Simulation summary

Crystal; Symmetry; Method; E_form [eV per atom]
trigonal TiPd3Cu2; #164; r2SCAN; -0.39